compound	space group	system	functional	remark	M_tot per cell [μ_B]	maximum spin magnetic moment on a single atom [μ_B]
MgCd2S3	I-4m2	Sb(S) (next to 4 Cd), 1 in 15	DFT-PBE	-	0.999	0.218
ordered GeS0.5Se0.5	-	Sb(S) (site 1 of 2) in a sheet, 25% Sb	DFT (LDA)	doubtful: the moment doesn't fit the electron count, so bands are partly filled on this k-mesh	0.544	0.126
ordered Sn0.6Ge0.4	Cm	V(Sn)⁰ (site 2 of 6), 30-atom cell	DFT (LDA)	-	0.000	0.000
CdCr2Se4	I41/amd	Al(Cd), 1 in 4	DFT-PBEsol	doubtful: the moment doesn't fit the electron count, so bands are partly filled on this k-mesh	24.22	2.972
half-Heusler ZrCoSb	-	Te(Sb), 1 in 8	DFT-PBE	doubtful	0.150	0.016
rhombohedral SbI3	R-3	Si substituting for Sb, under -0.5% of biaxial strain in the (0001) plane, 1 in 8	PBEsol+D3	-	1	0.246
HfTiO4	P-421m	Nb substituting for Ti, 1 in 4	PW91	-	1	0.248
LiGe2N3	Cmc21	V(Ge)⁰, 36-atom cell	DFT-PBEsol	-	4	1.001
Mg4AlNbO8	I-4	V(Mg)⁰, 28-atom cell	SCAN	-	2	0.678
InGa2AlO6	R3	Zn substituting for In, 1 in 4	RPBE	-	0.988	0.090
AlBAs2	P-4m2	V(B)⁰, 32-atom cell	rev-vdW-DF2	doubtful: the moment doesn't fit the electron count, so bands are partly filled on this k-mesh	0.777	0.050
2H-SnS2	-	P(S), under -1.6% of biaxial strain in the (0001) plane, 5.56% P	DFT (LDA)	doubtful: the moment doesn't fit the electron count, so bands are partly filled on this k-mesh	0.851	0.363
EuPbS2	R-3m	Li(Pb), 25% Li	WC	-	27	6.660
GeSi2N4	Pm	V(N)⁰ (site 4 of 8), 28-atom cell	DFT-PBEsol	doubtful	0.339	0.072
ordered Al0.75In0.25Sb	P-43m	V(In)⁰, 32-atom cell	revPBE+D3	doubtful	0.395	0.023
3C-SiC	-	Bi(Si), 1 in 16	PBE+D3(BJ)	doubtful	0.396	0.026